First-principles data

With r2SCAN+rVV10, we obtain for RbPbIn₂Br₅ [Cmc2₁, #36] a volume of 38.7 Å³ per atom.

With r2SCAN+rVV10, we obtain for GaPSe₄ [P222, #16] an energy above hull of 45 meV/atom, a cohesive energy of 3.20 eV/atom and a density of 4.11 g/cm³.